Simulation summary

r2SCAN+rVV10 gives AlMe2Cl adsorbed on Pt(111), with a quarter layer of O in fcc hollows (2×2) (coverage 0.94 per nm², intact) (remark: at best metastable, as a reacted form is lower in r2SCAN+rVV10) a deformation energy of the surface of 0.22 eV, a deformation energy of the adsorbate of 0.68 eV, an interaction energy of the deformed adsorbate and surface of -2.82 eV and a nonlocal dispersion term of the adsorption energy of -0.52 eV.
r2SCAN+rVV10 gives RuCp2 adsorbed on bare monoclinic HfO2(001) (coverage 0.95 per nm², intact) (remark: the surface is metastable, as it has a lower form; a bond of the surface opens) a deformation energy of the surface of 0.36 eV, a deformation energy of the adsorbate of 0.09 eV, an interaction energy of the deformed adsorbate and surface of -1.75 eV and a nonlocal dispersion term of the adsorption energy of -0.49 eV.
r2SCAN+rVV10 predicts that BMe3 adsorbed on bare α-Al2O3(0001) (coverage 0.73 per nm², intact) has a deformation energy of the surface of 0.66 eV, a deformation energy of the adsorbate of 1.65 eV, an interaction energy of the deformed adsorbate and surface of -3.23 eV and a nonlocal dispersion term of the adsorption energy of -0.41 eV.
r2SCAN+rVV10 gives atomic Cl adsorbed on amorphous SiO2 with 2.1 OSiMe3 and 2.1 OH per nm² (coverage 0.69 per nm²) (remark: distant slab atoms move, so it may depend on the cell's size; one small patch, and a learned potential made the glass; the surface is metastable, as it has a lower form; at best metastable, as a reacted form is lower in r2SCAN+rVV10) a deformation energy of the surface of 0.26 eV, an interaction energy of the deformed adsorbate and surface of -0.84 eV, a nonlocal dispersion term of the adsorption energy of -0.12 eV, a zero-point energy change on adsorption of 0.02 eV and a highest harmonic wavenumber of the adsorbate of 134 cm-1.
r2SCAN+rVV10 predicts that SF6/Si(100)-(2×1)-Cl (one Cl bonded to each dimer atom) (coverage 0.85 per nm², intact) has a deformation energy of the surface of 0.00 eV, a deformation energy of the adsorbate of 0.00 eV, an interaction energy of the deformed adsorbate and surface of -0.19 eV and a nonlocal dispersion term of the adsorption energy of -0.15 eV.
r2SCAN+rVV10 predicts that GaMe3 adsorbed on bare α-MoO3(010) (coverage 0.77 per nm², intact) (remark: the gap nearly closes, so it's sensitive to the cell and method; at best metastable, as a reacted form is lower in r2SCAN+rVV10) has a deformation energy of the surface of 0.04 eV, a deformation energy of the adsorbate of 0.06 eV, an interaction energy of the deformed adsorbate and surface of -0.66 eV and a nonlocal dispersion term of the adsorption energy of -0.33 eV.
r2SCAN+rVV10 predicts that TaBr5 adsorbed on bare Cu(111) (coverage 1.14 per nm², intact) has a deformation energy of the surface of 0.13 eV, a deformation energy of the adsorbate of 1.98 eV, an interaction energy of the deformed adsorbate and surface of -4.46 eV, a nonlocal dispersion term of the adsorption energy of -0.96 eV, a zero-point energy change on adsorption of 0.00 eV and a highest harmonic wavenumber of the adsorbate of 238 cm-1.
r2SCAN+rVV10 gives tBuOH adsorbed on bare anatase TiO2(101) (coverage 0.86 per nm², intact) a deformation energy of the surface of 0.24 eV, a deformation energy of the adsorbate of 0.05 eV, an interaction energy of the deformed adsorbate and surface of -1.58 eV and a nonlocal dispersion term of the adsorption energy of -0.34 eV.